Simulation summary

According to DFT (r2SCAN), an O atom (bonded to 4 In; 3.63 Å from the defect) at an O vacancy holding two H (charge +2; as one H on metal and a hydroxyl; the missing O was bonded to 4 In; nearest metals In at 2.1 Å, In at 2.1 Å, In at 2.4 Å, In at 2.6 Å and In at 3.5 Å) in amorphous form of In2O3 (remark: not checked against measurements; a learned potential made the glass; without the cell's charged background, about 0.2 eV higher per unit of positive charge; with the core hole its sign may differ) has an initial-state ΔBE(O 1s) vs. the O mean in the defect-free film of -0.04 eV and a ΔEB(O 1s, initial state) with respect to the same site in the defect-free cell of 0.01 eV. At the DFT (r2SCAN) level, an O atom (bonded to 1 In, 1 Ga and 2 Zn; 2.68 Å from the defect) at an O vacancy (charge +2; the missing O was bonded to 1 In, 1 Ga and 1 Zn; nearest metals In at 2.2 Å, Ga at 2.3 Å, Zn at 2.4 Å, Zn at 3.2 Å and Zn at 3.3 Å) in amorphous InGaZnO_x (In/Ga/Zn molar ratio 1/1/2) (remark: not checked against measurements; a learned potential made the glass; without the cell's charged background, about 0.2 eV higher per unit of positive charge; with the core hole its sign may differ) shows an initial-state ΔBE(O 1s) vs. the O mean in the defect-free film of 0.90 eV and a ΔEB(O 1s, initial state) with respect to the same site in the defect-free cell of 0.66 eV. At the DFT (r2SCAN) level, an O atom (bonded to 3 In and 1 Ga; 3.98 Å from the defect) at interstitial H (charge +1; as a hydroxyl; nearest metals In at 2.7 Å, In at 2.7 Å, In at 2.8 Å, Ga at 3.0 Å and Ga at 3.4 Å) in indium gallium oxide (amorphous, 1 In per 1 Ga) (remark: not checked against measurements; a learned potential made the glass; without the cell's charged background, about 0.2 eV higher per unit of positive charge; with the core hole its sign may differ) shows an initial-state ΔBE(O 1s) vs. the O mean in the defect-free film of 0.44 eV and a ΔEB(O 1s, initial state) with respect to the same site in the defect-free cell of 0.07 eV. According to DFT (r2SCAN), an O atom (bonded to 3 Ga; 3.10 Å from the defect) at interstitial H (charge -1; as a hydroxyl; nearest metals Ga at 2.5 Å, Ga at 2.5 Å, Ga at 2.8 Å, Ga at 2.9 Å and Ga at 3.1 Å) in amorphous form of Ga2O3 (remark: not checked against measurements; a learned potential made the glass; metals trap two of the electrons; without the cell's charged background, about 0.2 eV higher per unit of positive charge; with the core hole its sign may differ) has an initial-state ΔBE(O 1s) vs. the O mean in the defect-free film of -0.36 eV and a ΔEB(O 1s, initial state) with respect to the same site in the defect-free cell of -0.17 eV.